Simulation summary

compound; symmetry; theory; result; experimental value
Pd3Ag3Sn2; P-6m2; r2SCAN meta-GGA; "mass per unit volume 10.61 g/cm3; average nearest-neighbour interatomic distance 2.859 Å; a-axis length 5.854 Å; lattice parameter c 4.644 Å; avg. NN distance at the Pd site (12 neighbors) 2.895 Å"; -
TaSi2; Cmcm; r2SCAN meta-GGA; "mass per unit volume 8.796 g/cm3; average nearest-neighbour interatomic distance 2.514 Å; a-axis length 3.536 Å; lattice constant b 14.23 Å; lattice parameter c 3.558 Å; avg. NN distance at the Ta site (10 neighbors) 2.707 Å"; TaSi2 (C40, P6222): density = 9.1 g/cm³
Y2Co2Cu; Immm; DFT (PBEsol); "mass per unit volume 7.031 g/cm3; average nearest-neighbour interatomic distance 2.522 Å; a-axis length 4.065 Å; lattice constant b 5.225 Å; lattice parameter c 7.988 Å; avg. NN distance at the Co site (10 neighbors) 2.720 Å"; -
BaSrZnB2O6; Cm; r2SCAN meta-GGA; "mass per unit volume 5.079 g/cm3; average nearest-neighbour interatomic distance 1.671 Å; a-axis length 9.397 Å; lattice constant b 5.174 Å; lattice parameter c 6.172 Å; angle between the a and c axes of the conventional cell 117.3 degrees"; -
ZnHfN2; R-3m; r2SCAN meta-GGA; "mass per unit volume 10.18 g/cm3; average nearest-neighbour interatomic distance 2.210 Å; a-axis length 3.200 Å; lattice parameter c 15.00 Å; avg. NN distance at the Zn site (6 neighbors) 2.275 Å"; -
RbLiCu2Br4; I222; HSE06 hybrid DFT; "mass per unit volume 3.572 g/cm3; average nearest-neighbour interatomic distance 2.481 Å; a-axis length 6.793 Å; lattice constant b 8.287 Å; lattice parameter c 8.902 Å; avg. NN distance at the Rb site (8 neighbors) 3.636 Å"; -
AgCu3Al2; Cmmm; r2SCAN meta-GGA; "mass per unit volume 7.272 g/cm3; average nearest-neighbour interatomic distance 2.605 Å; a-axis length 3.833 Å; lattice constant b 11.65 Å; lattice parameter c 3.605 Å; avg. NN distance at the Ag site (12 neighbors) 2.688 Å"; -
Lu2MnCo2; Immm; DFT (PBEsol); "mass per unit volume 10.82 g/cm3; average nearest-neighbour interatomic distance 2.525 Å; a-axis length 3.842 Å; lattice constant b 5.084 Å; lattice parameter c 8.212 Å; avg. NN distance at the Lu site (15 neighbors) 3.037 Å"; -
Au6In; C2/m; r2SCAN meta-GGA; "mass per unit volume 17.08 g/cm3; average nearest-neighbour interatomic distance 2.900 Å; a-axis length 9.336 Å; lattice constant b 4.126 Å; lattice parameter c 6.607 Å; angle between the a and c axes of the conventional cell 97.81 degrees"; -
In2AlNAs2; P3m1; r2SCAN meta-GGA; "mass per unit volume 5.332 g/cm3; average nearest-neighbour interatomic distance 2.270 Å; a-axis length 3.950 Å; lattice parameter c 9.690 Å; avg. NN distance at the As site (4 neighbors) 2.525 Å"; -
AuHSe; Aem2; rVV10; "mass per unit volume 7.299 g/cm3; average nearest-neighbour interatomic distance 1.830 Å; mean nearest-neighbour distance of Se 1.499 Å"; -
ZrSi2; I4/mmm; r2SCAN meta-GGA; "mass per unit volume 4.982 g/cm3; average nearest-neighbour interatomic distance 2.656 Å; a-axis length 3.267 Å; lattice parameter c 9.208 Å; shortest distance between zirconium and a neighbouring atom 2.851 Å"; ZrSi2 (phase not stated): density = 4.88 g/cm³ (orthorhombic)